DFT results

When Sc6Pt5Ag [Immm] is calculated with DFT (r2SCAN), the mean Bader basin volume (Sc) is 10.3 Å³, the mean Bader basin volume (Pt) is 26.4 Å³ and the mean Bader basin volume (Ag) is 22.0 Å³. When TaNbPt [Fmm2] is calculated with DFT (r2SCAN), the mean Bader charge (Ta) is 0.52 e, the mean Bader charge (Nb) is 0.61 e and the mean Bader charge (Pt) is -1.12 e. We ran DFT (r2SCAN) on CuTiF6 (copper(II) hexafluorotitanate) [I4/mmm, tetragonal] and found that its electron mass (in the ab plane) is 0.92 m_e. We ran DFT (r2SCAN) on GeLa2Si2 [Cmcm, orthorhombic] (remark: metallic, and in good metals electrons carry most of the heat) and found that its bulk over shear modulus is 1.86, its longitudinal sound speed is 4.72 km/s, its transverse sound speed is 2.64 km/s, its mean sound speed is 2.94 km/s, its Debye temperature is 304 K and its minimum lattice thermal conductivity is 0.67 W/(m K). We ran DFT (r2SCAN) on MoRu5Ti6 [Immm, orthorhombic] and found that its resistivity times mean free path along worst axis is 13.4 ×10⁻¹⁶ Ω m². We ran hybrid DFT (HSE06) on C8H6CdClN3O3S [P21, monoclinic] and found that its calculated least direct gap is 5.27 eV and its calculated band gap with spin-orbit coupling is 5.26 eV. We ran DFT (r2SCAN) on Ho3Tl5 [Cmcm, orthorhombic] and found that its states at the Fermi level is 0.48 per eV per atom. When AgO9Pu2Rb3 [P-3m1, trigonal] is calculated with r²SCAN+U, the mean Bader charge (Rb) is 0.87 e, the mean Bader charge (Ag) is 0.86 e, the mean Bader charge (Pu) is 2.70 e and the mean Bader charge (O) is -0.98 e. We ran DFT (r2SCAN) on CaGa2Pd [Cmcm, orthorhombic] and found that its calculated band gap is 0.0 eV. We ran DFT (r2SCAN) on Ni2SbSnZr2 [I-42d, tetragonal] and found that its interband ε2 (0.5 eV) is 1.3, its interband ε2 (0.75 eV) is 0.70, its interband ε2 (1 eV) is 1.1, its interband ε2 (1.25 eV) is 2.0, its interband ε2 (1.5 eV) is 1.6 and its interband ε2 (2 eV) is 14. When vacancy-ordered double perovskite potassium hexachloropalladate(IV) [Fm-3m, cubic] is calculated with DFT (r2SCAN), the elastic constant (C11) is 27.1 GPa, the elastic constant (C12) is 13.0 GPa and the elastic constant (C44) is 11.4 GPa. We ran DFT (r2SCAN) on KLuS4Si [P21, monoclinic] and found that its electrons per atom (filled shells, K 3p) is 6.0, its band centre from the valence band top (filled shells, K 3p) is -12.87 eV, its electrons per atom (filled shells, Lu 5d) is 1.8, its electrons per atom (filled shells, Lu 4f) is 14, its band centre from the valence band top (filled shells, Lu 4f) is -3.88 eV and its electrons per atom (filled shells, Si 3p) is 2.2. We ran DFT (r2SCAN) on AgIn6Sr2 [P-3m1, trigonal] and found that its mean Bader basin volume (Sr) is 21.2 Å³, its mean Bader basin volume (Ag) is 25.3 Å³ and its mean Bader basin volume (In) is 29.5 Å³. We ran r²SCAN+rVV10 on C7H12O10PbS [P-1, triclinic] and found that its volume is 10 Å³ per atom. We ran DFT (r2SCAN) on CaPa(PO4)2 [P-1] and found that its other spins edge below the valence band top is 3.09 eV and its other spins edge above the conduction band bottom is 0.59 eV. We ran DFT (r2SCAN) on Au8CrIn2 [Immm, orthorhombic] and found that its formation energy is -0.1 eV per atom.